First-principles data

Task: estimate the PBEsol result for ScMo$_2$B$_6$ (space group P6/mmm, no. 191).
Answer: formation energy from the elements -0.6 eV/atom

Q: What does r²SCAN+rVV10 give for Hf2SnPtS8 (space group P3m1)?
A: The formation energy from the elements is -1.2 eV/atom.

Task: estimate the PBEsol result for V2MoZn (space group P4/nmm).
Answer: formation energy from the elements 0.0 eV/atom

Q: What does SCAN give for Cu$_4$Si$_2$S$_4$TeSe (space group Cm, no. 8) (remark: doubtful: it includes the strain energy of another functional's geometry)?
A: The formation energy from the elements is -0.4 eV/atom.

Task: estimate the PET-OMat-S (machine-learned potential) result for AgLaRu$_2$Ge$_2$ (space group P4mm, no. 99).
Answer: formation energy from the elements -0.4 eV/atom

Task: estimate the MACE-MPA-0 (machine-learned potential) result for HfPdZn$_4$ (space group P6/mmm, no. 191).
Answer: formation energy from the elements -0.3 eV/atom

Q: What does PET-OMat-S (machine-learned potential) give for Cd$_2$YSnN (space group P4/mmm, no. 123)?
A: The formation energy from the elements is -0.3 eV/atom.

Q: What does PBEsol give for Al$_3$GaN$_2$As$_2$ (space group Amm2, no. 38)?
A: The formation energy from the elements is -0.5 eV/atom.

Q: What does PBEsol give for Mn3CoSn8 (space group P422) (remark: doubtful)?
A: The formation energy from the elements is -0.1 eV/atom.

Task: estimate the LDA result for Ni$_3$Co$_2$Cu (space group P$\bar{3}$m1, no. 164) (remark: doubtful: it includes the strain energy of another functional's geometry).
Answer: formation energy from the elements 0.2 eV/atom

Q: What does r2SCAN give for Ta2W2Co (space group I4/mmm) (remark: not the ground state)?
A: The formation energy from the elements is -0.1 eV/atom.

Q: What does HSE06 give for BaPd$_4$O$_8$ (space group R$\bar{3}$m, no. 166) (remark: doubtful: it includes the strain energy of another functional's geometry)?
A: The formation energy from the elements is -0.6 eV/atom.